First-principles data

hydroxylated α-cristobalite SiO$_2$(101) (4.9 OH/nm², single silanols), etch step (*NH)(*O)2SiF + H2O(g) → (*NH)(*O)SiF(OH) + *OH (H2O breaking the Si-O back bond; NH in place of one of the site's O neighbours), A$_{cell}$ = 1.63 nm² / HSE06-D3(BJ)//r2SCAN+rVV10 with a CCSD(T) cluster correction (remark: r2SCAN+rVV10 missed its lab check on barriers; a higher saddle may lie on the way) / activation barrier (from the adsorbed state) 1.99 eV / transition-state energy (relative to the separated reactants) 1.35 eV / reverse barrier 1.27 eV
clean Si(001)-2×1 with rebonded SB steps, reaction Si2H6(g) → Si2H5* + H* (dissociative adsorption) at two neighbouring rebonded atoms at a step's foot (bare Si and bare Si), 4.73 nm² cell / RPBE//r2SCAN+rVV10 (remark: r2SCAN+rVV10 missed its lab check on barriers; other bonds change too; the steps were kept buckled, though a level form with spins is lower in some methods) / activation barrier (from the adsorbed state) 0.18 eV / overall barrier (largest rise from any state to a later one) 0.23 eV